We ran r2SCAN on HfZrCN (space group P-6m2, no. 187) and found that its D(E) averaged from about 0.2 eV below to about 0.2 eV above EF is 0.237 states/eV per atom.